We ran r2SCAN on the (110) facet of NbTbBa2O6 [I4/m] (outermost layer O, subsurface TbNbO2, from the bulk band edges) (remark: 4f levels left out) and found that its valence band maximum below the vacuum level is 5.69 eV.